{"formula": "Ge7S5Se2", "sg": "R-3m", "xc": "PET-OMat-S (machine-learned potential)", "min. optical phonon freq. at Γ (imag. as negative) [cm^-1]": -122.5}
{"formula": "MnP-type iridium monosilicide", "case": "+1% biaxial strain in the (001) plane", "xc": "DFT-r2SCAN", "maximum first-shell Ir–neighbour separation r_max [Å]": 2.576, "(001) out-of-plane strain [%]": -0.826}
{"formula": "ordered Hf2.5Ti1.5Ta3", "sg": "Pm, no. 6", "xc": "DFT-r2SCAN", "volume per atom [Å3/atom]": 19}
{"formula": "SiO2", "sg": "P6322", "case": "-0.8% uniaxial strain along [11-20]", "xc": "Vashishta (force field)", "remark": "doubtful: this method may have relaxed the cell to another structure than the given one", "energy relative to the unstrained structure [meV atom⁻¹]": -6.037, "uniaxial stress (+ tensile, − compressive) [GPa]": 0.708}
{"formula": "Li4Sr4Bi3Sb", "sg": "I4mm, no. 107", "case": "+0.75% uniaxial strain along [100]", "xc": "BLYP+D3(BJ)", "remark": "doubtful", "directionally averaged hole effective mass (harmonic mean) [m0]": 0.202}
{"formula": "Ti6Sc2N", "sg": "P-3m1", "xc": "r²SCAN+SOC", "remark": "doubtful: the average over energy may be far from the value at the Fermi level itself, and can even change the other way", "electronic DOS in a window of about ±0.2 eV centered on the Fermi energy [states/eV per atom]": 0.952}
{"formula": "Al3CoNi", "sg": "P3m1, no. 156", "xc": "DFT-PBEsol", "E_form [eV per atom]": -0.5}
{"formula": "Zr2Ti4GeAs2", "sg": "Amm2, no. 38", "case": "+3% biaxial strain in the (001) plane, other dimensions held", "xc": "DFT-r2SCAN", "remark": "doubtful: the average over energy may be far from the value at the Fermi level itself, and can even change the other way", "electronic DOS in a window of about ±0.2 eV centered on the Fermi energy [states/eV per atom]": 0.438}